DD-PBE0 on HSE06 geometries run on monoclinic zirconium(IV) oxide, Si on the Zr site complexed with Sr on the Zr site, charge -1, spin 1/2, about C1 symmetry, nucleus: Zr with 7 O at 2.08 to 2.27 Å, 2.27 Å from the atom with the most spin (remark: this charge is never the stable one; the isotropic part lacks core polarization) finished: axial ⁹¹Zr hyperfine coupling b (A∥ = a + 2b) = -0.37 MHz
PBEsol on HSE06 geometries run on hafnium zirconate (HfZrO4) [Pc, No. 7], Al on the Zr site complexed with an interstitial H atom, polar orthorhombic phase, Hf and Zr in alternate (001) planes, charge -1, spin 1/2, about C1 symmetry, nucleus: Zr with 7 O at 2.09 to 2.48 Å, with the most spin (remark: hardly checked against measurements for such a metal; this charge is never the stable one; the orbital term is left out, and may be large; the isotropic part lacks core polarization) finished: axial ⁹¹Zr hyperfine coupling b (A∥ = a + 2b) = -11.4 MHz